Task: estimate the DFT (PBEsol) result for Fr5HCl4 (space group I4/m).
Answer: lowest optical phonon frequency at Γ (imaginary shown as negative) 17.56 cm-1, relative permittivity ε_r (electronic contribution, averaged over directions) 2.768, static refractive index n(0) averaged over directions 1.664 and double refraction (n_e − n_o) 0.001

Q: What does optB88-vdW+U give for VTe2 (space group P-6m2) (+1% biaxial strain in the (0001) plane)?
A: The maximum site-projected spin moment is 1.967 μB.

Task: estimate the DFT-LDA result for BaSrH3Br (space group C2/m).
Answer: formation energy per atom -1.2 eV per atom

Q: What does hybrid DFT (HSE06) give for In4AlAs2NSb2 (space group Cm)?
A: The near-Fermi-level density of states (DOS, window half-width ≈ 0.4 eV) is 0.055 states/eV per atom.

Q: What does DFT (r2SCAN) give for B4P3Sb (space group P3m1)?
A: The formation energy per atom is -0.1 eV per atom.

Q: What does DFT (PBEsol) give for Ti2Cr (space group Cmcm) (at p = 4 GPa)?
A: The lowest optical phonon frequency at Γ (imaginary shown as negative) is 114.2 cm-1.

Q: What does DFT (r2SCAN) give for CdP2 (space group I4122)?
A: The isotropic shear modulus μ (Hill approximation) is 28.73 GPa, the polycrystalline Young's modulus (Hill) is 73.09 GPa, the elastic stiffness c11 is 64.98 GPa, the elastic stiffness c12 is 46.07 GPa and the elastic stiffness c13 is 38.07 GPa.

Q: What does SCAN give for YCoC2 (space group Amm2)?
A: The near-Fermi-level density of states (DOS, window half-width ≈ 0.2 eV) is 0.355 states/eV per atom and the average Fermi velocity is 2.335 10⁵ m/s.

Q: What does OFR2 give for MoPAs (space group C2/m)?
A: The calculated bandgap energy is 0.0 eV.

Q: What does LDA (VWN) give for V3Cr (space group Fm-3m)?
A: The near-Fermi-level density of states (DOS, window half-width ≈ 0.4 eV) is 1.398 states/eV per atom.

Q: What does DFT (r2SCAN) give for V2Tl (space group I4/mmm) (at the lattice parameters of Nb2Tl)?
A: The ⟨d_NN⟩ is 2.766 angstrom and the avg. NN distance at the V site (9 neighbors) is 2.903 angstrom.

Q: What does r2SCAN+D3(BJ) give for Sr3Bi2Se6 (space group R-3m) (uniaxial strain ∥ [1-100]: -1.5%)?
A: The lowest optical phonon frequency at Γ (imaginary shown as negative) is 22.81 cm-1.

Q: What does DFT (r2SCAN) give for Rh4AgLi (space group Pmmm)?
A: The largest Li–ligand distance in the first coordination shell is 2.722 angstrom.

Task: estimate the DFT (PBEsol) result for Cd5S4Se (space group Cm).
Answer: calculated minimum vertical band gap 0.841 eV

Task: estimate the DFT (PBEsol) result for FeBiTe (space group P21/c).
Answer: bulk modulus B 102 GPa

Task: estimate the hybrid DFT (HSE06) result for ZnO (+4.5% [0001]/[11-20] shear strain).
Answer: calculated minimum vertical band gap 2.463 eV
As measured, unstrained ZnO (wurtzite, P63mc) has a band gap of 3.2 eV.

Q: What does DFT (r2SCAN) give for Zr2HfIn3 (space group P4/mmm)?
A: The formation energy per atom is -0.4 eV per atom.

Task: estimate the r2SCAN+D3(BJ) result for In2B2O4SeS (space group Cm).
Answer: relative permittivity ε_r (electronic contribution, averaged over directions) 4.326 and static refractive index n(0) averaged over directions 2.080

Task: estimate the DFT-LDA result for TiV3O6 (space group R3) (remark: doubtful: it includes the strain energy of another functional's geometry).
Answer: formation energy per atom -2.8 eV per atom

Task: estimate the hybrid DFT (HSE06) result for ZnSc2In (space group Pmmm).
Answer: formation energy per atom -0.5 eV per atom

Task: estimate the r2SCAN+SOC result for Ag2B (space group Immm).
Answer: near-Fermi-level density of states (DOS, window half-width ≈ 0.4 eV) 0.405 states/eV per atom

Q: What does BLYP give for TiPdNiAl (space group F-43m)?
A: The near-Fermi-level density of states (DOS, window half-width ≈ 0.2 eV) is 0.867 states/eV per atom and the average Fermi velocity is 2.967 10⁵ m/s.

Q: What does DFT (r2SCAN) give for Cd4SSeTe2 (space group R3m)?
A: The lowest optical phonon frequency at Γ (imaginary shown as negative) is 23.89 cm-1.

Task: estimate the DFT (r2SCAN) result for Cs2SiGeH6 (space group Pm).
Answer: avg. NN distance at the Cs site (9 neighbors) 3.192 angstrom

Task: estimate the PET-MAD-S 1.6 (machine-learned potential) result for TiMoN (space group P4/nmm).
Answer: formation energy per atom -1.2 eV per atom

Q: What does SevenNet-0 (machine-learned potential) give for BaScGeF (space group P4/nmm)?
A: The isotropic shear modulus μ (Hill approximation) is 20.29 GPa, the polycrystalline Young's modulus (Hill) is 54.37 GPa, the elastic stiffness c11 is 79.39 GPa, the elastic stiffness c12 is 47.88 GPa, the elastic stiffness c13 is 47.71 GPa and the elastic stiffness c33 is 66.16 GPa.

Q: What does evGW0@r2SCAN give for BaSr3H6Br2 (space group Cm)?
A: The calculated bandgap energy is 4.2 eV.

Q: What does hybrid DFT (HSE06) give for MgTaPt6 (space group Cmmm)?
A: The formation energy per atom is -0.7 eV per atom.

Task: estimate the PET-OMat-S (machine-learned potential) result for L12 TaRh3.
Answer: lowest optical phonon frequency at Γ (imaginary shown as negative) 124.3 cm-1

Q: What does r2SCAN+D3(BJ)-ATM give for CsRbAuP (space group P21/m)?
A: The cell volume per atom is 32 A^3/atom.

Task: estimate the Stillinger-Weber (force field) result for Hg4SeTe3 (space group Amm2).
Answer: bulk modulus B 44 GPa

Q: What does HISS give for In4N3As (space group P3m1) (uniaxially strained by -3.6% along [0001], zero transverse strain)?
A: The calculated bandgap energy is 0.0 eV.